Calculated properties

PBEsol, for the best-conducting or the mean polarisation predicts that Na3SrNiGe in P4/nmm (wavelength: 633, thickness: 10) has a lowest plasmon energy (best-conducting or mean polarization) of 5.35 eV. phonons alone in r2SCAN, at 300 K predicts that Nb2GaSb3 in P-4m2 has an electronic mean free path ℓ at T = 300 K calculated with r²SCAN of 10.9 nm. DFT-HSE06 gives NaTlS in P4/nmm a ΔHf of -0.70 eV atom⁻¹. DFT-r2SCAN gives TiFeOsSi in P3m1 a ΔHf of -0.58 eV atom⁻¹. r2SCAN+rVV10 gives SrB2C2 in I4/mcm a lowest optical phonon frequency at Γ of 147 1/cm and a maximum zone-center phonon frequency with LO-TO splitting of 1253 1/cm. r2SCAN+rVV10 gives rubidium fluoroborate in I4_1/amd a calculated density of 3.33 g/cm3, a formation energy with respect to competing phases of -302 meV per atom and a cohesive energy of 5.06 eV atom⁻¹. DFT-r2SCAN gives KThNbO5 in P4/nmm a ΔHf of -3.19 eV atom⁻¹. GW (G0W0@r2SCAN) predicts that ZnAl3ZrN5 in R3m (start: r²SCAN) has a calculated band-gap energy of 2.63 eV.